formula, symmetry, theory, result
Mg2CrAu, C2/m, DFT (r2SCAN), volume per atom 19.1 A^3/atom
MnZrSe3, P-31c, r2SCAN+rVV10, formation energy -1.28 eV/atom
TiRuO4, Pmn2_1, r2SCAN+U, shear modulus μ 110 GPa; Young's modulus 288 GPa
Sr3LaWN5, P21/m, DFT (r2SCAN), volume per atom 19.1 A^3/atom